Simulation summary

Crystal & Space group & System & Functional & Remark & Result \\
\hline
Al(C2H5)3 adsorbed on Al-terminated θ-CuAl2(001) precovered with 2.2 dmap per nm² & - & 1.83 nm² cell, dmap: 1-dimethylamino-2-propoxide & optB88-vdW//rev-vdW-DF2 & the same calculation in rev-vdW-DF2 missed its lab check on clean surfaces; the surface itself rearranges; it may split as it lands & adsorption energy, with more negative values meaning stronger binding -1.27 eV \\
interstitial N in a stack of monoclinic HfO2(001) between TiN(111) electrodes & - & 1.4 Å from the electrode's outer plane at interface 1, 6.3×10¹³ per cm² & LAK & one site in one model & Bader electron transfer from the defect to the electrode -0.83; atoms-in-molecules (AIM) net charge on the nitrogen atom -1.91 e \\
gaseous Fe(CO)4(OH2) & - & name: aquatetracarbonyliron & ωB97M-V//ωB97X-D3(BJ) & - & Fe 3d character of the vertically ionized orbital 60 %; C 2p character of the vertically ionized orbital 19 %; O 2p character of the vertically ionized orbital 13 %; C 2s character of the vertically ionized orbital 4 %; root-mean-square radius of the orbital emptied on vertical ionisation 1.5 angstrom \\
IGZO & P2/m, #10 & O vacancy defect (VO), ordered cations, ground-state configuration in each charge state & DD-r²SCAN & not checked against measurements & lowest principal value of the force dipole tensor at defect charge q = +2, Fermi level at the top of the valence band (positive when it dilates the crystal) 0.7 eV; intermediate principal double-force moment of the defect (elastic dipole, positive = expansive), charge +2, Fermi level at the top of the valence band 6.6 eV; highest elastic dipole principal value for the defect with charge +2, Fermi level at the top of the valence band (expansion positive) 13.8 eV \\